Computed values

DFT (r2SCAN) gives interstitial Ir (Ir_i) in α-quartz SiO2 (space group P3221) (charge +3, atom: Ir with 6 O at 2.05 to 2.23 Å, part of the defect) a net Bader charge on Ir in the ground state of 1.38 e.
DFT (r2SCAN) predicts that vacancy-mediated Ir diffusion in MoC (space group P-6m2) (substituting for C, as a complex with a vacant C site) has a QTAIM charge of Ir in the ground-state configuration of -0.69 e, a m_Ir, lowest-energy state of 0 Bohr magnetons, a relaxation volume Ω_rel of the lowest-energy state of 12.2 Å³, a shortest Ir-C distance in the lowest-energy state of 2.37 angstrom and a shortest Ir-Mo distance in the lowest-energy state of 2.39 angstrom.